ZrVI6 [P-31m] (at 8 GPa) was studied in rVV10 (remark: not the ground state), where its lowest optical phonon at the zone centre (negative if imaginary) equals 64.36 cm⁻¹.

Within HSE06, Al<sub>2</sub>Ag<sub>2</sub>La [I4/mmm, #139] (6 GPa) is found to have a lowest optical phonon at the zone centre (negative if imaginary) of 67.47 cm⁻¹.